Calculated properties

LiMgBr3 (space group C2/m) by r²SCAN+rVV10 -> effective mass of electrons in the [101] direction 0.31 m0, electron effective mass along the b axis 0.36 m0, effective mass of electrons in the [101̄] direction 0.36 m0
cubic ZrHfBa₂S₆ (space group #225) by r²SCAN+rVV10 shifted to the HSE06 gap -> direct-transition absorption coefficient α(589 nm) 7.9 per μm, ideal solar cell efficiency for a 0.5 μm thick absorber with direct absorption only 19.6 %
orthorhombic Cr₂O₅ (space group #63) by r²SCAN+U+rVV10 shifted to the HSE06 gap -> direct absorption edge (α = 1 μm⁻¹) 3.18 eV, calculated absorption threshold measured from the band-gap energy 0.13 eV, direct absorption edge (α = 10 μm⁻¹) 3.22 eV, direct-transition absorption coefficient α(589 nm) 0.00 per μm, ideal solar cell efficiency for a 0.5 μm thick absorber with direct absorption only 2.8 %
Ba2Mo15Se19 (space group R-3c) by r2SCAN -> NN Mo–Se separation 2.54 Å, NN Ba–Se separation 3.30 Å
hexagonal Sc₂NS (space group #194) by r2SCAN -> Sc 3d partial density of states at the Fermi level per eV per Sc atom 0.74, N 2p partial density of states at the Fermi level per eV per N atom 0.047, S 3p partial density of states at the Fermi level per eV per S atom 0.056
BaSrZn2O2Se2 (space group P3m1) by r²SCAN shifted to the HSE06 gap -> real part of the refractive index at 589 nm with the electric field perpendicular to c 2.36, real part of the refractive index for E ∥ c at 589 nm 2.12
CrFe2Ir (space group I4/mmm) by r2SCAN -> reflectivity for light of wavelength 450 nm 62 %, reflectivity for light of wavelength 550 nm 56 %, reflectivity for light of wavelength 633 nm 58 %, reflectivity for light of wavelength 650 nm 58 %
orthorhombic In₇Ni₅La (space group #44) by r2SCAN -> ratio of absorption cross-section to particle volume for a small sphere suspended in water at wavelengths of 400 to 700 nm 13 μm²/μm³, ratio of absorption cross-section to particle volume for a small sphere suspended in water at wavelengths of 700 to 1350 nm 5.5 μm²/μm³
La2CuZn4Al3 (space group P-4m2) by r2SCAN -> mean Bader effective charge QB of La 1.44 e, mean Bader effective charge QB of Cu -0.45 e, mean Bader effective charge QB of Zn -1.08 e, mean Bader effective charge QB of Al 0.63 e
Na5AgBr6 (space group C2/m) by r²SCAN+rVV10 -> effective mass of electrons at an angle of 3° to [101] 0.33 m0, me* perpendicular to that axis 0.35 m0
tetragonal ZnCo₂Nb (space group #123) by r2SCAN -> bulk elastic modulus 167 GPa
rhombohedral IrNd₂K₂O₇ (space group #167) by r2SCAN -> net magnetic moment excluding 4f moments 0.00 μB per formula unit
AgAsTeO6 (space group P-31c) by HSE06 -> calculated bandgap energy 2.11 eV
orthorhombic Al₂ZnMg (space group #62) by r2SCAN -> plasma frequency 4.65 eV, √⟨v_F²⟩ 6.79 ×10⁵ m/s, product of electrical resistivity ρ and carrier mean free path λ 17.0 ×10⁻¹⁶ Ω m², lowest plasma frequency ωp 3.80 eV, maximum plasma frequency 5.92 eV, resistivity × MFP along the best axis 11.4 ×10⁻¹⁶ Ω m²
BaMgBiF (space group P4/nmm) by r²SCAN shifted to the HSE06 gap + spin-orbit coupling -> real part of the refractive index at 589 nm with the electric field perpendicular to c 3.56, real part of the refractive index for E ∥ c at 589 nm 3.16
rhombohedral PdCoNi₂Te₆ (space group #146) by r2SCAN -> atomic volume 22.2 Å^3/atom